First-principles data

Crystal  Case  Functional  Remark  Result
amorphous Al₂O₃ surface with an OH density of 7.2 nm⁻²  reaction O-H* + Mo(MeCp)(CO)2(NO) → O-Mo(CO)2(NO)* + MeCpH (Mo(MeCp)(CO)2(NO) = dicarbonyl(methylcyclopentadienyl)(nitrosyl)molybdenum) at a full inhibitor layer of bis(dimethylamino)dimethylsilane (bound by SiMe2(NMe2)2 + H* → SiC4H12N* + C2H7N; 1.8 per nm²), less one molecule per cell,, 1.11 nm² supercell, gas pressure 10 Pa  transition-state theory on r2SCAN+rVV10  not checked against measurements; one patch of a glass that a learned potential made; the slab has a lower form; with estimated vibrations  log10 of the net rate per site in s⁻¹, ignoring competing reactions (150 °C) -7.5; log10 of the net rate per site in s⁻¹, ignoring competing reactions (250 °C) -6.5; log10 of the net rate per site in s⁻¹, ignoring competing reactions (350 °C) -5.9
bare Ru(0001) surface  reaction RuO4 → RuO3* + O* at a full inhibitor layer of hexanethiol (bound by HexSH → C6H13S* + ½ H2; 5.7 per nm²), 1.57 nm² supercell, gas pressure 10 Pa  transition-state theory on optB88-vdW//r2SCAN+rVV10  not checked against measurements; each molecule is taken to wait as the bound ion; from a constrained structure, not a true saddle; other bonds change too; the adsorbed precursor is ionized, so this holds only at about one per cell; the inhibitors move aside, over an unknown barrier; the top may be a constrained point on the way into the layer; with estimated vibrations  log10 of the net rate per site in s⁻¹, ignoring competing reactions (150 °C) -3.4; log10 of the net rate per site in s⁻¹, ignoring competing reactions (250 °C) -1.9; log10 of the net rate per site in s⁻¹, ignoring competing reactions (350 °C) -1.4
amorphous SiO2 with 4.1 OH per nm²  reaction O-H* + HfCp(NMe2)3 → O-Hf(C5H5)(NMe2)2* + HNMe2 (HfCp(NMe2)3 = (cyclopentadienyl)tris(dimethylamido)hafnium) at a full inhibitor layer of HCOOH (bound by HCOOH + OH* → CHO2* + H2O; 4.1 per nm²), less one molecule per cell,, 1.45 nm² cell, gas at 10 Pa  transition-state theory on ωB97M-V//r2SCAN+rVV10  not checked against measurements; from a constrained structure, not a true saddle; one patch of a glass that a learned potential made; other bonds change too; the slab has a lower form; with estimated vibrations  log10 of the net rate per site in s⁻¹, ignoring competing reactions (150 °C) 4.1; log10 of the net rate per site in s⁻¹, ignoring competing reactions (250 °C) 4.1; log10 of the net rate per site in s⁻¹, ignoring competing reactions (350 °C) 4.0
native oxide of molybdenum, modeled as amorphous MoO₃ with 4.1 OH per nm²  reaction O-H* + MoCl5 → O-MoCl4* + HCl at a full inhibitor layer of 3-hexyne (bound by hexyne + H* → C6H11*; 2.7 per nm²), 1.46 nm² supercell, gas pressure 10 Pa  transition-state theory on rev-vdW-DF2//r2SCAN+rVV10  not checked against measurements; a higher saddle may lie on the way; from a constrained structure, not a true saddle; one patch of a glass that a learned potential made; the products lie above the transition state; the separated products may be too high; with estimated vibrations  log10 of the net rate per site in s⁻¹, ignoring competing reactions (250 °C) -2.0; log10 of the net rate per site in s⁻¹, ignoring competing reactions (400 °C) -1.6; log10 of the net rate per site in s⁻¹, ignoring competing reactions (550 °C) -1.4
bare (100) face of TiN  reaction MoO2Cl2 → MoO2Cl* + Cl* at a full inhibitor layer of aniline (bound by aniline → C6H6N* + ½ H2; 4.5 per nm²), less one molecule per cell,, 1.78 nm² supercell, gas pressure 10 Pa  transition-state theory on r2SCAN+rVV10  not checked against measurements; the product can fall back, so it assumes a further step that takes 1 s; with estimated vibrations  log10 of the net rate per site in s⁻¹, ignoring competing reactions (250 °C) -6.7; log10 of the net rate per site in s⁻¹, ignoring competing reactions (400 °C) -5.0; log10 of the net rate per site in s⁻¹, ignoring competing reactions (550 °C) -3.9
bare Cu(111) surface  reaction [C4H9O3P]H* + RuCp2 → [C4H9O3P]Ru(C5H5)* + CpH (RuCp2 = bis(cyclopentadienyl)ruthenium) at a full inhibitor layer of butylphosphonic acid (bound by BuPO3H2 → PC4H10O3* + ½ H2; 5.4 per nm²), 1.48 nm² supercell, gas pressure 10 Pa  transition-state theory on r2SCAN+rVV10  not checked against measurements; from a constrained structure, not a true saddle; the final products' energy is unknown; with estimated vibrations  log10 of the net rate per site in s⁻¹, ignoring competing reactions (150 °C) -68.3; log10 of the net rate per site in s⁻¹, ignoring competing reactions (250 °C) -55.2; log10 of the net rate per site in s⁻¹, ignoring competing reactions (350 °C) -46.3
bare Mo(110) surface  reaction Ru(tmm)(CO)3 → Ru(tmm)(CO)2* + CO* (Ru(tmm)(CO)3 = tricarbonyl(trimethylenemethane)ruthenium) at a full inhibitor layer of bis(dimethylamino)dimethylsilane (bound by SiMe2(NMe2)2 → SiC6H17N2* + ½ H2; 2.0 per nm²), 1.54 nm² supercell, gas pressure 10 Pa  transition-state theory on rev-vdW-DF2//r2SCAN+rVV10  not checked against measurements; from a constrained structure, not a true saddle; the inhibitors move aside, over an unknown barrier; the rate leaves out the wait in a deeper state, so may be far too fast; the top may be a constrained point on the way into the layer; with estimated vibrations  log10 of the net rate per site in s⁻¹, ignoring competing reactions (150 °C) 0.4; log10 of the net rate per site in s⁻¹, ignoring competing reactions (250 °C) -0.2; log10 of the net rate per site in s⁻¹, ignoring competing reactions (350 °C) -0.6
non-crystalline Si₃N₄ with 4.3 surface NH₂ and 4.3 surface NH per square nanometer  reaction N-H* + HfCl4 → N-HfCl3* + HCl at a full inhibitor layer of 2,2,6,6-tetramethyl-3,5-heptanedione (enol) (bound by Hthd + NH2* → C11H19O2* + NH3; 1.7 per nm²), 1.16 nm² supercell, gas pressure 10 Pa  transition-state theory on r2SCAN+rVV10  not checked against measurements; a higher saddle may lie on the way; its edge-sharing tetrahedra may be unusually reactive; one patch of a glass that a learned potential made; the slab has a lower form; with estimated vibrations  log10 of the net rate per site in s⁻¹, ignoring competing reactions (150 °C) -28.2; log10 of the net rate per site in s⁻¹, ignoring competing reactions (250 °C) -23.2; log10 of the net rate per site in s⁻¹, ignoring competing reactions (350 °C) -19.7
bare W(110)  reaction [I]* + MoCl5 → Cl* + [I]MoCl4* at a full inhibitor layer of iodoethane (bound by EtI → C2H4* + I* + ½ H2; 2.7 per nm²), 1.48 nm² cell, gas at 10 Pa  transition-state theory on rev-vdW-DF2//r2SCAN+rVV10  not checked against measurements; the adsorbed precursor is ionized, so this holds only at about one per cell; the product can fall back, so it assumes a further step that takes 1 s; with estimated vibrations  log10 of the net rate per site in s⁻¹, ignoring competing reactions (250 °C) -5.5; log10 of the net rate per site in s⁻¹, ignoring competing reactions (400 °C) -7.6; log10 of the net rate per site in s⁻¹, ignoring competing reactions (550 °C) -8.9
hydroxylated monoclinic ZrO₂(-111) facet bearing 4.5 bridging OH groups per square nanometer  reaction O-H* + Hf(MeCp)2Me2 → O-Hf(MeCp)Me2* + MeCpH (Hf(MeCp)2Me2 = dimethylbis(methylcyclopentadienyl)hafnium), 1.33 nm² supercell, gas pressure 10 Pa  transition-state theory on HSE06-D3(BJ)//r2SCAN+rVV10  r2SCAN+rVV10 missed its lab check on sticking probabilities; a lower path may exist; with estimated vibrations  log10 of the net rate per site in s⁻¹, ignoring competing reactions (150 °C) -0.4; log10 of the net rate per site in s⁻¹, ignoring competing reactions (250 °C) 0.2; log10 of the net rate per site in s⁻¹, ignoring competing reactions (350 °C) -0.2; log10 of the net rate per site in s⁻¹, ignoring competing reactions (450 °C) -0.5
a-Si₂N₂O (NH₂: 1.7 nm⁻², OH: 3.4 nm⁻², NH: 3.4 nm⁻²)  reaction O-H* + RuO4 → O-RuO3(OH)*, 1.18 nm² supercell, gas pressure 10 Pa  transition-state theory on HSE06-D3(BJ)//r2SCAN+rVV10  r2SCAN+rVV10 missed its lab check on sticking probabilities; an electron probably moves on adsorption; its edge-sharing tetrahedra may be unusually reactive; its electronic state is in doubt; one patch of a glass that a learned potential made; the product can fall back, so it assumes a further step that takes 1 s; the slab has a lower form  log10 of the net rate per site in s⁻¹, ignoring competing reactions (150 °C) -17.5; log10 of the net rate per site in s⁻¹, ignoring competing reactions (250 °C) -16.7; log10 of the net rate per site in s⁻¹, ignoring competing reactions (350 °C) -16.1; log10 of the net rate per site in s⁻¹, ignoring competing reactions (450 °C) -15.7
amorphous Ta₂O₅ surface with an OH density of 4.7 nm⁻²  reaction [C5H7O2]* + Ru(EtCp)2 → EtCp* + [C5H7O2]Ru(EtCp)* (Ru(EtCp)2 = bis(ethylcyclopentadienyl)ruthenium) at a full inhibitor layer of acetylacetone (enol) (bound by Hacac + OH* → C5H7O2* + H2O; 3.1 per nm²), less one molecule per cell,, 1.27 nm² supercell, gas pressure 10 Pa  transition-state theory on HSE06-D3(BJ)//r2SCAN+rVV10  not checked against measurements; a lower path may exist; from a constrained structure, not a true saddle; one patch of a glass that a learned potential made; the constraint may raise the top; the product can fall back, so it assumes a further step that takes 1 s; the slab has a lower form; with estimated vibrations  log10 of the net rate per site in s⁻¹, ignoring competing reactions (150 °C) -43.8; log10 of the net rate per site in s⁻¹, ignoring competing reactions (250 °C) -35.9; log10 of the net rate per site in s⁻¹, ignoring competing reactions (350 °C) -31.9
amorphous HfO2 with 6.7 OH per nm²  reaction O-H* + Ti(NMe2)4 → O-Ti(NMe2)3* + HNMe2 (Ti(NMe2)4 = tetrakis(dimethylamido)titanium), 1.19 nm² cell, gas at 10 Pa  transition-state theory on optB88-vdW//r2SCAN+rVV10  r2SCAN+rVV10 missed its lab check on sticking probabilities; includes a rearrangement of the surface; one patch of a glass that a learned potential made; other bonds change too  log10 of the net rate per site in s⁻¹, ignoring competing reactions (150 °C) 4.2; log10 of the net rate per site in s⁻¹, ignoring competing reactions (250 °C) 4.2; log10 of the net rate per site in s⁻¹, ignoring competing reactions (350 °C) 4.1; log10 of the net rate per site in s⁻¹, ignoring competing reactions (450 °C) 4.0
OH-terminated a-WO₃ (4.1 OH/nm²) as a model for tungsten native oxide  reaction C3H9OSi* + H2 → C3H10OSi + H* at a full inhibitor layer of (dimethylamino)trimethylsilane (bound by SiMe3(NMe2) + H* → SiC3H9* + C2H7N; 2.7 per nm²), 1.46 nm² supercell, gas pressure 10 Pa  transition-state theory on rev-vdW-DF2//r2SCAN+rVV10  r2SCAN+rVV10 missed its lab check on layers' densities and losses; one patch of a glass that a learned potential made; the loss may only thin the layer; with estimated vibrations  log10 of the net rate per site in s⁻¹, ignoring competing reactions (150 °C) -24.9; log10 of the net rate per site in s⁻¹, ignoring competing reactions (250 °C) -19.7; log10 of the net rate per site in s⁻¹, ignoring competing reactions (350 °C) -16.2; log10 of the net rate per site in s⁻¹, ignoring competing reactions (450 °C) -13.6